DFT results

rhombohedral ClHPu (#166)
functional: r2SCAN+rVV10
calculated band-gap energy: 0.4 eV